Simulation summary

At the LDA level, Fe2NiPd [No. 123] (remark: doubtful) shows an average vF of 4.606 10⁵ m/s.